When an iron-for-molybdenum substitution (Fe_Mo) in Ti3MoSi4 [Pmmm] (-1.5% biaxial strain in the (010) plane (indexed on the ordered cell), 1 in 4) is calculated with MACE-MPA-0 (machine-learned potential), the substitutional energy is 0.23 eV. We ran PET-OMAD-S (machine-learned potential) on Bi substituting for Sn in PbSnSTe [R3m] (1 in 7) and found that its substitutional energy is 0.38 eV. We ran PBE on a carbon-for-nitrogen substitution (C_N) (site 3 of 4) in ordered AlTa0.5Nb0.5N2O [P1] (1 out of 12) (remark: doubtful: it includes the strain energy of another functional's geometry) and found that its substitutional energy is 3.77 eV. When Al substituting for Si in GeSiC2 [R3m] (1 in 7) is calculated with PBE, the substitutional energy is 0.20 eV. We ran PBEsol on a copper-for-magnesium substitution (Cu_Mg) in MgScB4 [Pmmm] (1 out of 4) and found that its substitutional energy is 1.29 eV. We ran PBE on Co substituting for Ni in half-Heusler ScNiSb [F-43m] (1 in 8) and found that its substitutional energy is 0.63 eV. We ran AM05 on a nitrogen-for-oxygen substitution (N_O) in B1 ZnO (1 out of 16) (remark: doubtful: it includes the strain energy of another functional's geometry) and found that its substitutional energy is 4.25 eV. When a ruthenium substitutional (Ru_Mo) in Mo [Im-3m] (1 out of 32) is calculated with SevenNet-0 (machine-learned potential), the substitutional energy is -0.37 eV. When a tellurium-for-arsenic substitution (Te_As) (8-fold site) in RbZn4As3 [P4/mmm] (1 out of 12) is calculated with PBEsol (remark: doubtful), the substitutional energy is 0.45 eV. When a strontium-for-barium substitution (Sr_Ba) in double perovskite Ba2CaIrO6 (1 out of 6) is calculated with SevenNet-0 (machine-learned potential), the substitutional energy is 0.24 eV. When an antimony-for-tellurium substitution (Sb_Te) (next to 3 W) in WHfS2Te2 [P3m1] (1 out of 8) is calculated with PET-OMAD-S (machine-learned potential) (remark: doubtful: it includes the strain energy of another functional's geometry), the substitutional energy is 0.66 eV. When an antimony-for-germanium substitution (Sb_Ge) (site 1 of 6) in Ge6Si [P-1] (1 out of 24) is calculated with r2SCAN (remark: doubtful: it includes the strain energy of another functional's geometry), the substitutional energy is 1.01 eV. We ran PBE+D3(BJ) on a gallium-for-tin substitution (Ga_Sn) in ordered Sn0.5Ge0.5S2 [P3m1] (1 out of 4) and found that its substitutional energy is 0.58 eV. When In substituting for Ge (site 5 of 5) in Ge5Si7 [P1] (1 in 10) is calculated with PBE (remark: doubtful: it includes the strain energy of another functional's geometry), the substitutional energy is 1.21 eV. When a tin-for-aluminum substitution (Sn_Al) in Al2Cu [P-3m1] (1 out of 18) is calculated with PET-MAD-S 1.6 (machine-learned potential), the substitutional energy is 0.98 eV. When an aluminum-for-copper substitution (Al_Cu) in CuTi2S4 [I4_1/amd] (1 out of 4) is calculated with PBEsol, the substitutional energy is -0.80 eV. We ran PBE on a selenium-for-chlorine substitution (Se_Cl) in Mg2PCl [R3m] (1 out of 7) and found that its substitutional energy is 0.38 eV. We ran PBEsol on a zinc-for-gallium substitution (Zn_Ga) in ordered Ga0.25Al0.75N [P3m1] (1 out of 4) and found that its substitutional energy is 2.51 eV. We ran PET-OMAD-S (machine-learned potential) on a boron-for-carbon substitution (B_C) (next to 2 Mo, 1 Nb and 3 Zr) in Zr2NbMoC4 [P-1] (1 out of 16) and found that its substitutional energy is 0.19 eV. We ran LDA on a nitrogen-for-carbon substitution (N_C) in wurtzite SiC (1 out of 18) (remark: doubtful: it includes the strain energy of another functional's geometry) and found that its substitutional energy is -0.56 eV. We ran r2SCAN+D3(BJ) on P substituting for S (site 2 of 4) in InGa3S4 [P3m1] (1 in 16) and found that its substitutional energy is 1.91 eV. When La substituting for Sr in SrIn2P2 [P63/mmc] (1 in 6) is calculated with PBE, the substitutional energy is 0.22 eV. When a cobalt-for-calcium substitution (Co_Ca) (4-fold site) in orthorhombic Ca2Si (1 out of 16) is calculated with MACE-MPA-0 (machine-learned potential), the substitutional energy is 1.59 eV. When P substituting for C in Si2CGe [P63mc] (1 in 8) is calculated with PBE+D3 (remark: doubtful: it includes the strain energy of another functional's geometry), the substitutional energy is -0.85 eV.